DFT results

* CoIr2NiSi4 (Pm), -1.5% biaxial strain in the (001) plane: SevenNet-0 (machine-learned potential) strain energy per atom 4.268 meV/atom, average in-plane stress (σ_xx + σ_yy)/2 (tensile > 0) -3.501 GPa
* cubic Bi₂Cs (Fd3̄m): PBEsol cell volume per atom 37 A^3/atom
* trigonal SiSn (P3m1): PET-OMat-S (machine-learned potential) E_form 0.2 eV per atom
* Nowotny–Juza lithium zinc phosphide, on the lattice of LiZnAs: GW (G₀W₀@PBE) calculated E_g (direct) 1.954 eV
* rhombohedral Sb₂MnFeO₆ (R3), +1% uniaxial strain along [0001]: SevenNet-l3i5 (machine-learned potential) strain energy per atom 0.311 meV/atom, uniaxial stress (tension positive) 0.745 GPa
* orthorhombic NiPdCoRu (Pmmm), -1.5% biaxial strain in the (001) plane: PBE magnetic moment per atom 1.0 μ_B/atom
* monoclinic In₃SbSe₃Te₃ (Pm): r2SCAN+rVV10 lowest zone-center optical phonon frequency (negative if imaginary) 34.16 cm-1
* tetragonal Zn₂SeTe (P4̄m2), +1% uniaxial strain along [110]: Stillinger-Weber (force field) (remark: without LO-TO splitting) top zone-centre optical mode 313 cm-1